Simulation summary

According to scalar-relativistic r2SCAN, an isolated Br⁰–I⁰ atom pair (spin-polarized (unrestricted), lowest state found) has a ⟨S²⟩ at 0.7 Å of 0.00, a ⟨S²⟩ at 0.8 Å of 0.00, a ⟨S²⟩ at 0.9 Å of 0.00, a ⟨S²⟩ at 1 Å of 0.00, a ⟨S²⟩ at 1.1 Å of 0.00 and a ⟨S²⟩ at 1.2 Å of 0.00.
At the HSE06-D3(BJ)//r2SCAN+rVV10 level, the etch step (*O)3SiF + HF(g) + H2O(g) → (*O)2SiF2 + *OH + H2O(g) (HF breaking the Si-O back bond, with H2O as the proton's relay) on amorphous SiO2 with 1.4 free OH per nm² (at the Si that starts bonded to F at 1.58, O at 1.62, O at 1.64 and O at 1.66 Å, whose 1.66 Å bond breaks, 1.45 nm² cell) (remark: r2SCAN+rVV10 missed its lab check on barriers; a lower adsorbed state, with the proton already passed, may exist; one patch of a glass that a learned potential made; one site of one small amorphous model; the surface is metastable, as it has a lower form) shows an activation energy from the adsorbed state of 0.48 eV.
According to RPBE//rev-vdW-DF2, the reaction CH3C(C)C(C)CH3* → 2 CH3CC* on Ru/Si-terminated CsCl-type RuSi(110) has an energy barrier for the surface reaction from the adsorbed initial state of 1.80 eV.
At the PBEsol on rescaled r2SCAN geometries level, cleavage fracture along a (111) sheet of H_i defects in Al (space group Fm-3m) (H coverage 1.61 atoms nm⁻² or 1 per 9 primitive 1×1 cells, no net cell charge, cleavage through a 2.30 Å interlayer gap) shows a segregation energy per H atom from the bulk to the relaxed fracture surface (negative for an embrittler) of -0.48 eV and a relaxed (W_sep − W_sep,pure)/W_sep,pure of -6.4 %.
According to scalar-relativistic CCSD(T), an isolated Ge⁰–Re⁰ atom pair (most stable electronic state found, E = 0 for the dissociated atoms) (remark: not checked against measurements) has an E_int at R = 0.9 Å of 288.6 eV.
At the CCSD(T)//ωB97X-D3(BJ) level, dissociative electron ionisation of isolated As(SiH3)2 (products: As(SiH3), SiH3⁺, 2 e⁻) (remark: not checked against measurements) shows a thermochemical onset at 0 K of 10.68 eV.
According to B3LYP-D4/C-PCM with no outer waters, [In(C3H2O4)(H2O)4]+ in water (octahedral, singlet, ligand bound by 2 carboxyl O; ligand, in any protonation state: malonate) has a distance from the most positive H to its bonded O atom of 0.973 Å, a ZPE correction of 405.2 kJ/mol and a CN of In of 6.
According to DD-r2SCAN, a vacancy of Ge next to interstitial F in zinc-blende SiGe (space group F-43m) (an ordered alloy, net spin 2 μB at charge -1 and 1 μB at charge -2) (remark: the spin is unsure; such values missed their lab check) has a full width at half maximum of the emission band at 0 K for hole capture at charge -2 of 0.09 eV.
At the PBE0-D3(BJ) level, the gas-phase reaction BiH2(OiPr) → BiH2(OH) + propene shows a magnitude of the imaginary frequency at the transition state of 1270 cm-1, a transition-state C-H bond length (bond being broken) of 1.589 Å, a transition-state O-C bond length (bond being broken) of 1.659 Å and a r‡(O···H), forming of 1.110 Å.
At the optB88-vdW//rev-vdW-DF2 level, SiI2_ad → SiI_ad + I_ad on IrSi (011) (Si-terminated, axes b < a < c) (remark: not checked against measurements; an adsorbate has partly split) shows a reaction energy relative to isolated adsorbed species, without coadsorbate interactions of -0.02 eV.
At the vdW-DF2 level, AlCl3 on a (2×1)-O overlayer at threefold hollows on Mo(110), θ_O = 1/2 ML (coverage 0.89 per nm², reacted: split into AlCl2 (on O) and Cl (on Mo), 1 Al-Cl bond opened) (remark: not checked against measurements; counts from the monomer, though the vapour can be largely dimers; other products may be lower) shows an adsorption energy with surface reaction, referenced to the gas-phase molecule (exothermic negative) of -2.13 eV.
According to optB88-vdW//rev-vdW-DF2, the reaction Ir(CH2CHCH2)(CO)* → Ir(CH2CHCH2)* + CO* on Ir(211) (remark: the same calculation in rev-vdW-DF2 missed its lab check) has an energy barrier for the surface reaction from the adsorbed initial state of 0.61 eV.
At the ωB97M-V//ωB97X-D3(BJ) level, gaseous SiH2(NMe3) (name: dihydrido(trimethylamine)silicon) (remark: not checked against measurements; the ion is at best metastable) shows a vertical photodetachment energy of the anion (loosely associated fragments) of 1.11 eV.
At the ωB97M-V/C-PCM//B3LYP-D4 level, the aqueous cleavage of the Zn-O bond of Zn(OH)(H2O)2-OSn(OH)3 (a cluster model of an oxide of In, Ga, Zn or Sn, such as IGZO or ITO) by HF with H3O⁺ (1 M pre-complexed etchant, +3 explicit H2O, new metal-ligand bond forms first) (remark: this method missed its lab check; the metal has fewer neighbors than in many solids, so may react far more easily than its film; the metal may hold too few waters; ωB97M-V's barriers on metals are below measured ones; forms with a further bridge, which can be much lower, were left out) shows a maximum Gibbs energy rise from the reactants or any minimum to a later transition state at 25 °C of 16.2 kJ/mol and a common logarithm of the transition-state theory (TST) rate per bond per second with 1 molar pre-associated etchant at 25 °C of 10.0.
According to r2SCAN with semicore states, an O atom (bonded to 1 In, 1 Ga and 1 Zn at 1.86 to 2.05 Å) in InGaZnO4 (amorphous, low density, 4.75 g/cm³) (pristine, quenched model 7) (remark: such values missed their lab check; a learned potential made the glass) has an oxygen-17 quadrupolar coupling C_Q of 4.07 MHz.
According to TASK on r2SCAN+rVV10 geometries, a shorted metal-ferroelectric-metal structure of Pca2_1 Hf0.5Zr0.5O2(111) with Ru(0001) as top and bottom electrodes (6 cation planes thick, ordered alloy, hcp Ru strained to fit the film, abrupt single-domain model, polarization counted from cubic fluorite, with Si in place of all the outermost cations at its top interface, polarized away from the top interface) (remark: not checked against measurements; the film became distorted at an interface) has an out-of-plane electric field in the film (negative when opposite to the polarization) of 1.8 MV/cm.
At the HSE06-D3(BJ)//r2SCAN+rVV10 with a ωB97M-V cluster correction level, the etch step (*N)2(*NH)SiF + HF(g) → (*N)2SiF2···*NH2 (HF adding across the Si-N back bond (to *NH); biaxially strained by -4%) on (0001) surface of β-Si3N4 terminated by NH2 (6.0 nm⁻²) and NH (6.0 nm⁻²) (in-plane cell area of 1.38 nm²) (remark: not checked against measurements) shows a pre-reaction adsorption energy (negative = favorable) of -0.45 eV and an energy change on forming the product from the separated reactants of 0.34 eV.
According to detailed balance with unit sticking on optB88-vdW//rev-vdW-DF2, Al(CH2CHCH2)Cl2* on Al/Co-terminated CoAl(110) (remark: the same calculation in rev-vdW-DF2 missed its lab check on binding energies; some starts fell apart, so it may be short-lived) has a desorption rate constant at 200 °C, log10(k/s⁻¹) of -10.7, a desorption rate constant at 300 °C, log10(k/s⁻¹) of -5.5 and a desorption rate constant at 400 °C, log10(k/s⁻¹) of -1.9.
According to HSE06 (partly with r2SCAN force constants) + T-matrix and Boltzmann transport, an As dopant on a Ga site (As_{Ga}) in alpha-Ga2O3 (space group R-3c) (neutral defects, 1 × 10²⁰ cm⁻³, 300 K, RTA) (remark: the same calculation in r2SCAN missed its lab check; may not be converged in the phonon mesh) has a frequency up to which the spectral thermal conductivity integrates to 50% of κ_lat of 2.5 THz and a phonon mean free path (MFP) at which cumulative κ reaches 50% of the total of 44 nm.
According to transition-state theory on HSE06-D3(BJ)//r2SCAN+rVV10, the reaction BuPO3H2 → O2P(OH)Bu* + H* (by O-H scission; BuPO3H2 = butylphosphonic acid) on amorphous MoO3 with 4.1 OH/nm² (model of the native oxide on Mo) (1.46 nm² supercell, gas pressure 10 Pa) (remark: r2SCAN+rVV10 missed its lab check on sticking probabilities; a higher saddle may lie on the way; no saddle was found; one patch of a glass that a learned potential made; the path is probably at a poor site; the product can fall back, so it assumes a further step that takes 1 s) has a lg(r_net / s⁻¹) per site, competing pathways excluded, T = 150 °C of -4.4, a lg(r_net / s⁻¹) per site, competing pathways excluded, T = 250 °C of -4.1, a lg(r_net / s⁻¹) per site, competing pathways excluded, T = 350 °C of -6.0 and a lg(r_net / s⁻¹) per site, competing pathways excluded, T = 450 °C of -7.5.
At the transition-state theory on rev-vdW-DF2//r2SCAN+rVV10 level, ethanol adsorbed on hydroxylated m-ZrO2(-111), bridging OH coverage 4.5 nm⁻² (1.33 nm² supercell, gas pressure 10 Pa) (remark: not checked against measurements; includes a rearrangement of the surface) shows a base-10 logarithm of the equilibrium fractional coverage of the intact adsorbate at 250 °C, without reactions of -1.4.
At the r2SCAN+rVV10 level, polar orthorhombic (Pca21) Hf0.5Zr0.5O2 with S on 6.25% of the anion sites (zero external stress, one Hf16Zr16O60S4 SQS supercell, one domain, index 1 for the long axis and 3 for the polar axis, pointing along P relative to fluorite) (remark: not checked against measurements) shows an e33 of -1.83 C/m², an e31 of -1.09 C/m², an e32 of -1.54 C/m², an e15 of -0.09 C/m² and an e24 of 0.68 C/m².
At the transition-state theory on optB88-vdW//r2SCAN+rVV10 level, the reaction [C4H9S]* + MoO2Cl2 → Cl* + [C4H9S]MoO2Cl at a full inhibitor layer of butanethiol (bound by BuSH + OH* → C4H9S* + H2O; 2.7 per nm²) on amorphous TiO2 with 4.1×10¹⁴ OH/cm² (1.46 nm² supercell, gas pressure 10 Pa) (remark: not checked against measurements; no saddle was found; one patch of a glass that a learned potential made; the products lie above the transition state; with estimated vibrations) shows a log10 of the reaction probability per surface collision at 400 °C of -0.7.
At the ωB97M-V//ωB97X-D3(BJ) level, dissociative electron ionisation of isolated MoO(NH2) (products: MoO, NH2⁺, 2 e⁻) (remark: not checked against measurements) shows a thermochemical onset at 0 K of 15.12 eV.